DFT results

crystal; space group; case; functional; result
ordered ScSe0.25S0.75; P63/mmc, #194; V_S[0] center (site 2 of 2), supercell size: 48 atoms; DFT (r2SCAN); "mean outward displacement of first-shell atoms from the defect site 0.047 angstrom; largest host-atom relaxation distance 0.081 angstrom"
Cu1 Zn15; P-6m2, #187; Sn_Zn center (site 1 of 5), substituted fraction x = 1/45; DFT (r2SCAN); mean density of states in a window of roughly ±0.4 eV centred on E_F 0.200 states/eV per atom
ordered MgHfSb0.5As0.5; Cmcm, #63; -; r2SCAN+rVV10; mean density of states in a window of roughly ±0.4 eV centred on E_F 0.405 states/eV per atom
Cs1 Lu1 Te2; P63/mmc, #194; -; hybrid DFT (HSE06); "unit-cell edge length a 4.474 angstrom; length of lattice vector c 17.72 angstrom; density 6.085 g cm⁻³; avg. NN distance r_NN 3.250 angstrom; minimum distance between any two atoms 3.070 angstrom"
(001)-oriented Mo1 Nb8 W2 surface; C2/m, #12; d_slab = 12.2 Å; DFT (PBEsol); specific surface energy 3.06 J m⁻²
(10-10)-oriented Cu3 Ni6 Sb1 Sn2 surface; P-3m1, #164; d_slab = 7.2 Å; DFT (PBEsol); calculated bandgap 0.00 eV
SrScCuTe3; Cmcm; -; DFT (r2SCAN); average volume per atom 28.1 A^3/atom
TiTe2 (titanium(IV) telluride); P63mc, #186; V_Te[0] center (site 2 of 2), supercell size: 24 atoms; r2SCAN+D3(BJ); "mean outward displacement of first-shell atoms from the defect site 0.301 angstrom; largest host-atom relaxation distance 0.327 angstrom"